At the LAK + defect scattering theory level, C substituting for Si in an off-center position in Rh<sub>2</sub>Si in Pnma, no. 62 (remark: not checked against measurements) shows a direction-averaged residual resistivity per atomic percent in the dilute limit of 40.2 μΩ cm per at.%.
According to a collision-limit estimate on CCSD(T)//PBE0-D3(BJ), the gas-phase reaction BCl2I → BCl2 + I (remark: not checked against measurements) has a log10 of an upper bound on the high-pressure rate constant in s⁻¹ at 200 °C of -19.8, a log10 of an upper bound on the high-pressure rate constant in s⁻¹ at 300 °C of -13.5 and a log10 of an upper bound on the high-pressure rate constant in s⁻¹ at 400 °C of -9.0.
According to transition-state theory on rev-vdW-DF2//r2SCAN+rVV10 (no better than guessing on published processes), the initial uptake of tetrakis(dimethylamido)hafnium after the inhibitor butanal (100 Pa; a layer with a one-molecule gap in each cell wherever it stays) on bare C54-TiSi<sub>2</sub>(001) vs. a-HfO<sub>2</sub> (6.7 OH/nm²) (at 10 Pa precursor) (remark: this method missed its lab check on sticking probabilities; first steps on ideal surfaces, not a film's selectivity; one patch of a glass that a learned potential made; the slab has a lower form; this approach missed its lab check on selectivity; uptake on HfO2 is rough; uptake on TiSi2(001) is rough) has a log10(rate on TiSi<sub>2</sub>(001) / rate on HfO<sub>2</sub>) at 150 °C of -15.6 and a log10(rate on TiSi<sub>2</sub>(001) / rate on HfO<sub>2</sub>) at 250 °C of -14.7.
At the transition-state theory on ωB97M-V//r2SCAN+rVV10 level, MoO2Cl2 adsorbed on a full inhibitor layer of acetylacetone (enol) (bound by Hacac + OH* → C5H7O2* + H2O; 3.0 per nm²) on hydroxylated monoclinic ZrO<sub>2</sub>(-111) with 4.5 bridging OH nm⁻² (cell footprint 1.33 nm²) (remark: not checked against measurements; with estimated vibrations) shows an Arrhenius activation energy for molecular desorption (400 °C) of 0.93 eV, a decadic logarithm of the molecular desorption rate constant in s⁻¹ at 250 °C of 9.6, a decadic logarithm of the molecular desorption rate constant in s⁻¹ at 400 °C of 11.6 and a decadic logarithm of the molecular desorption rate constant in s⁻¹ at 550 °C of 12.9.
At the LC-ωPBE-D3(BJ)/SMD//B3LYP-D4 level, the aqueous reaction between H<sub>2</sub>O and the [PH(O)<sub>2</sub>F]⁻ anion yielding HF and [PH(O)<sub>2</sub>(OH)]⁻ (1 mol dm⁻³ in pure water, undissociated forms, no explicit solvent) (remark: checked against only a few measurements; the continuum hydrates HF too weakly) shows a Gibbs free energy change for the reaction at 25 °C of 29.5 kJ mol⁻¹.
According to r2SCAN molecular dynamics, the recoil ejection of Cu from the surface of bare Cu(110) slab (Cu PKA (outermost, 7 Cu–Cu bonds to the surface), E<sub>PKA</sub> = 4.723 eV at 0° to the outward normal, 0.72 nm² cell, 0 K, 1 trajectory) has a local magnetic moment in the atomic spheres of the Cu at 14.92 fs of 0.00 μB, a local magnetic moment in the atomic spheres of the Cu at 30.73 fs of 0.00 μB, a local magnetic moment in the atomic spheres of the Cu at 45.58 fs of 0.00 μB, a local magnetic moment in the atomic spheres of the Cu at 66.41 fs of 0.00 μB, a local magnetic moment in the atomic spheres of the Cu at 87.26 fs of 0.00 μB and a local magnetic moment in the atomic spheres of the Cu at 118.49 fs of 0.00 μB.
According to ωB97X-D3(BJ), gaseous AlCl(SH) (name: chloro(sulfanyl)aluminium) has a harm. freq. (mode 1/6, ascending) of 136 1/cm, a harm. freq. (mode 2/6, ascending) of 265 1/cm, a harm. freq. (mode 3/6, ascending) of 452 1/cm, a harm. freq. (mode 4/6, ascending) of 565 1/cm, a harm. freq. (mode 5/6, ascending) of 685 1/cm and a harm. freq. (mode 6/6, ascending) of 2749 1/cm.
According to ωB97M-V//r2SCAN+rVV10, SiHCl<sub>3</sub> on dried a-SiO<sub>2</sub>, free OH density 1.4 × 10¹⁴ cm⁻², with strained, exposed Si (coverage 0.69 × 10¹⁴ cm⁻², molecular state) (remark: the same calculation in r2SCAN+rVV10 missed its lab check; one small patch, and a learned potential made the glass; the surface is metastable, as it has a lower form; at best metastable, as a reacted form is lower in r2SCAN+rVV10) has a binding energy to the surface (negative if bound) of -0.64 eV.
At the scalar-relativistic r2SCAN level, the O–Sb pair (neutral atoms, isolated) (collision treated classically, repulsive wall only, lowest state found, as a function of relative translational energy) (remark: not checked against measurements) shows a σ<sub>MT</sub>(E = 100 eV) of 3.13 Å², a σ<sub>MT</sub>(E = 300 eV) of 1.84 Å², a σ<sub>MT</sub>(E = 1000 eV) of 0.903 Å² and a σ<sub>MT</sub>(E = 3000 eV) of 0.411 Å².
At the scalar-relativistic ωB97M-V level, the Pt–Au pair (neutral atoms, isolated) (collision treated classically, repulsive wall only, lowest state found, as a function of relative translational energy) (remark: not checked against measurements) shows a σ<sub>MT</sub>(E = 100 eV) of 5.79 Å², a σ<sub>MT</sub>(E = 300 eV) of 3.87 Å², a σ<sub>MT</sub>(E = 1000 eV) of 2.31 Å² and a σ<sub>MT</sub>(E = 3000 eV) of 1.35 Å².
At the scalar-relativistic LDA level, the Ti–Cu pair (neutral atoms, isolated) (zero of energy at infinitely separated atoms, lowest electronic state obtained) (remark: not checked against measurements) shows a potential energy of interaction with the atoms 1.8 Å apart of -1.114 eV and a potential energy of interaction with the atoms 2 Å apart of -2.294 eV.
According to LAK ΔSCF on r2SCAN geometries, an In atom (with a share of the trapped electrons; neighbours O at 2.14, 2.18, 2.30 and 2.32 Å; nearest metal Ga at 2.61 Å; 1.52 Å from the defect) at an O vacancy holding one H (charge -1; as H on metal; the missing O was bonded to 1 In, 1 Ga and 1 Zn; nearest metals In at 1.5 Å, Ga at 1.6 Å, Ga at 2.6 Å, Ga at 3.5 Å and Ga at 3.6 Å) in amorphous InGaZnO<sub>4</sub> (remark: not checked against measurements; a learned potential made the glass; the structure isn't a minimum in HSE06; metals trap two of the electrons, and in HSE06 such forms are almost never as stable as charge +1; without the cell's charged background, about 0.2 eV higher per unit of positive charge) has a core-electron binding energy shift ΔCEBE of In 3d from the In mean in the defect-free film of -0.45 eV.